Computed values

Q: What does DFT-PBEsol give for a neutral Sb vacancy (next to 10 Ti) in Ti10AuSb5 (space group C2) (32-atom cell)?
A: The density of states within about 0.4 eV of the Fermi level is 1.072 states/eV per atom.

Q: What does hybrid DFT (HSE06) give for the neutral point defect V_{Si} (site 3 of 4) in Ti₃PtSi₄ (titanium platinum silicide) (space group Pm, no. 6) (32-atom supercell)?
A: The density of states within about 0.4 eV of the Fermi level is 0.377 states/eV per atom.

Task: estimate the DFT (r2SCAN) result for the point defect C_{O} in NiTeO₂ (space group R3̄m, no. 166) (1 out of 16).
Answer: density of states within about 0.4 eV of the Fermi level 0.222 states/eV per atom, spin polarisation near the Fermi level 2.05 %, net spin moment of the cell 2.254 μB and largest spin moment on one atom 1.632 μB

Task: estimate the OFR2 result for the neutral point defect V_{Ir} in Ir-Rh-Ga compound Ir₂RhGa₆ (space group P3̄m1, no. 164) (36-atom supercell).
Answer: density of states within about 0.4 eV of the Fermi level 0.429 states/eV per atom

Task: estimate the r2SCAN+SOC result for Au₃In₂Sb (gold indium antimonide) (space group Cmcm, no. 63).
Answer: density of states within about 0.4 eV of the Fermi level 0.356 states/eV per atom

Task: estimate the DFT (r2SCAN) result for the point defect Sc_{Ta} (site 2 of 2) in Ta-Ir compound TaIr (space group Pmma, no. 51) (1 out of 12).
Answer: density of states within about 0.4 eV of the Fermi level 0.716 states/eV per atom

Task: estimate the MGGAC result for the Ta-Zn-Al compound TaZn₂Al₅ (space group C2/m, no. 12).
Answer: density of states within about 0.4 eV of the Fermi level 0.331 states/eV per atom

Task: estimate the hybrid DFT (HSE06) result for the Mg-La-Cu-Ga compound MgLaCuGa (space group F4̄3m, no. 216).
Answer: density of states within about 0.4 eV of the Fermi level 0.361 states/eV per atom